First-principles data

Na3CoCl6 (space group P-1) by r2SCAN+U => shortest Co–Cl distance 2.37 Å, shortest Na–Cl distance 2.75 Å
Y2Co15Al2 (space group R-3m) by r²SCAN => shortest Co–Co distance 2.36 Å, shortest Co–Al distance 2.52 Å, shortest Y–Co distance 2.86 Å
RbSnH$_3$ (space group Pnma, No. 62) by r²SCAN => shortest Sn–H distance 1.80 Å, shortest Rb–H distance 3.00 Å
IrPt2Al3 (space group P4/mmm) by r²SCAN => shortest Ir–Al distance 2.60 Å, shortest Pt–Al distance 2.67 Å
CaAgAs (space group P4/nmm) by r²SCAN => shortest Ag–As distance 2.82 Å, shortest Ca–As distance 3.01 Å
CrPtB (space group Cmcm, No. 63) by r²SCAN => shortest B–B distance 1.74 Å, shortest Pt–B distance 2.15 Å, shortest Cr–B distance 2.28 Å
Ag$_4$Mn$_3$Te$_8$ (space group R$\bar{3}$m, No. 166) by r2SCAN+rVV10 => shortest Ag–Te distance 2.68 Å, shortest Mn–Te distance 2.77 Å, shortest Ag–Ag distance 2.83 Å
CuNiS$_2$ (space group Cmc2$_1$, No. 36) by r²SCAN => shortest Cu–S distance 2.17 Å, shortest Ni–S distance 2.23 Å
Cs$_2$K$_3$TlBr$_6$ (space group C2/m, No. 12) by r2SCAN+rVV10 => shortest K–Br distance 3.24 Å, shortest Tl–Br distance 3.40 Å, shortest Cs–Br distance 3.50 Å
FeV$_5$O$_{12}$ (space group P1, No. 1) by r2SCAN+U => shortest V–O distance 1.64 Å, shortest Fe–O distance 2.02 Å
BaSrZnS$_3$ (space group Pnma, No. 62) by r2SCAN+rVV10 => shortest Zn–S distance 2.32 Å, shortest Sr–S distance 2.92 Å, shortest Ba–S distance 3.16 Å
Zr$_5$Sn$_3$Sb (space group P6$_3$/mcm, No. 193) by r²SCAN => shortest Zr–Sb distance 2.88 Å, shortest Zr–Sn distance 2.92 Å, shortest Zr–Zr distance 3.00 Å
HfZrTiNi$_3$PdAs$_4$ (space group Pm, No. 6) by r²SCAN => shortest Ni–As distance 2.34 Å, shortest Pd–As distance 2.49 Å, shortest Ti–As distance 2.50 Å, shortest Hf–Ni distance 2.69 Å, shortest Zr–As distance 2.73 Å
Dy$_3$Se$_4$ (space group I$\bar{4}$3d, No. 220) by r²SCAN => shortest Dy–Se distance 2.88 Å
Mg$_6$RuZn$_{12}$ (space group R$\bar{3}$, No. 148) by r²SCAN => shortest Zn–Zn distance 2.53 Å, shortest Ru–Zn distance 2.59 Å, shortest Mg–Zn distance 2.76 Å
TiCo$_3$Ga$_2$ (space group P4/mmm, No. 123) by r²SCAN => shortest Co–Ga distance 2.50 Å, shortest Ti–Co distance 2.52 Å
Y5Fe2S2 (space group Cmcm) by r²SCAN => shortest Fe–Fe distance 2.31 Å, shortest Y–S distance 2.86 Å, shortest Y–Fe distance 2.89 Å
Tl$_2$Ca$_2$O$_5$ (space group Cmc2$_1$, No. 36) by r²SCAN => shortest Tl–O distance 2.09 Å, shortest Ca–O distance 2.25 Å
CrMn2CoN (space group P4/mmm) by r²SCAN => shortest Cr–N distance 1.94 Å, shortest Mn–N distance 1.98 Å, shortest Mn–Co distance 2.77 Å
MnGa (space group C2/m, No. 12) by r²SCAN => shortest Mn–Ga distance 2.62 Å
Ba$_4$IrGa$_3$ (space group Pmm2, No. 25) by r²SCAN => shortest Ir–Ga distance 2.48 Å, shortest Ga–Ga distance 2.59 Å, shortest Ba–Ir distance 3.25 Å, shortest Ba–Ga distance 3.36 Å
Mn$_4$AuGeC$_2$ (space group P$\bar{6}$m2, No. 187) by r²SCAN => shortest Mn–C distance 1.99 Å, shortest Mn–Ge distance 2.60 Å, shortest Mn–Au distance 2.78 Å
C11H21NO7 (space group P21) by r2SCAN+rVV10 => shortest H–O distance 0.98 Å, shortest H–N distance 1.02 Å, shortest C–H distance 1.09 Å, shortest C–O distance 1.22 Å
LiAgSb2Se4 (space group P2/m) by r²SCAN => shortest Li–Se distance 2.84 Å, shortest Ag–Se distance 2.85 Å, shortest Sb–Se distance 2.88 Å
YTaIr$_2$Al (space group I$\bar{4}$m2, No. 119) by r²SCAN => shortest Ir–Al distance 2.57 Å, shortest Ta–Ir distance 2.57 Å, shortest Y–Ir distance 3.18 Å
LiCe2GaS5 (space group Cmc21) by r²SCAN => shortest Ga–S distance 2.27 Å, shortest Li–S distance 2.44 Å, shortest Ce–S distance 2.80 Å
K$_2$CrHf$_2$S$_6$ (space group C2/m, No. 12) by r²SCAN => shortest Cr–S distance 2.48 Å, shortest Hf–S distance 2.53 Å, shortest K–S distance 3.14 Å
IrSbTe (space group Pca2$_1$, No. 29) by r²SCAN => shortest Ir–Sb distance 2.65 Å, shortest Ir–Te distance 2.69 Å
ScPaS3 (space group Cmcm) by r²SCAN => shortest Sc–S distance 2.52 Å, shortest Pa–S distance 2.78 Å
Y$_2$Ag$_2$GeSi (space group P$\bar{6}$m2, No. 187) by r²SCAN => shortest Ag–Ge distance 2.54 Å, shortest Ag–Si distance 2.54 Å, shortest Y–Ag distance 3.15 Å
Co$_4$Ni$_{15}$Ga (space group P4/mmm, No. 123) by r²SCAN => shortest Co–Ni distance 2.46 Å, shortest Ni–Ga distance 2.47 Å
CsErGeSe3 (space group P21/m) by r2SCAN+rVV10 => shortest Ge–Se distance 2.44 Å, shortest Er–Se distance 2.79 Å, shortest Cs–Se distance 3.58 Å